Computed values

[r2SCAN meta-GGA] Ba3Y2O6 in I4/mmm, No. 139, (1 0 1) face, 8.5 Å film: theoretical smallest direct gap = 3.300 eV
[HSE06 hybrid DFT] ordered InAs0.2Sb0.8 in I-4, No. 82, (1 0 0) face, 15.2 Å film: theoretical smallest direct gap = 1.083 eV
[HSEsol] Cd2Hg2ZnTe5 in I-4m2: theoretical smallest direct gap = 0.721 eV
[HSE06 hybrid DFT] ordered Cd0.5Hg0.5Te, thin film exposing the (001) face, about 12 Å thick (on the ordered crystal's own axes): theoretical smallest direct gap = 1.508 eV
[TASK] PbZnTe2 in P3m1, No. 156, two-dimensional crystal, 2 layers: theoretical smallest direct gap = 1.965 eV
[HISS] ordered In0.6Ga0.4As0.6Sb0.4 in Imm2, No. 44: theoretical smallest direct gap = 0.466 eV
[DFT (PBEsol)] Ca5S4Se in C2/m, (100) surface, 11.6 Å film: theoretical smallest direct gap = 1.070 eV
[r2SCAN meta-GGA] Ba6PtS5 in C2/m, No. 12, (0 1 0) face, 6.7 Å film: theoretical smallest direct gap = 1.200 eV
[HSE12+SOC] barium hexafluorosilicate in Fm-3m, No. 225, (1 1 0) face, 12.1 Å film: theoretical smallest direct gap = 7.619 eV
[HISS] B5P2AsSb2 in C2, No. 5, (1 0 0) face, 15.3 Å film: theoretical smallest direct gap = 1.022 eV
[HLE17] strontium selenate in I41/a, No. 88, (0 0 1) face, 6.1 Å film: theoretical smallest direct gap = 4.605 eV
[DFT (PBEsol)] Sr2LuBiO6 in P21/c, No. 14, (0 1 0) face, 11.9 Å film: theoretical smallest direct gap = 0.913 eV
[BLYP+D3] RbTlS in P3m1, No. 156, (11-20) face, 6.4 Å film: theoretical smallest direct gap = 1.604 eV
[HSEsol] ordered W0.5Mo0.5S0.5Te1.5 in P21/m, No. 11, two-dimensional crystal, 2 layers: theoretical smallest direct gap = 1.521 eV
[HSE06 hybrid DFT] Lu2TiO5 in Cmcm, No. 63, (0 0 1) face, 5.1 Å film: theoretical smallest direct gap = 4.357 eV
[HISS] rock-salt strontium sulfide, (1 1 0) face, 6.3 Å film: theoretical smallest direct gap = 2.578 eV; vs experiment: bulk SrS (NaCl structure, Fm-3m): smallest direct gap = 4.83 eV (2 K, at X)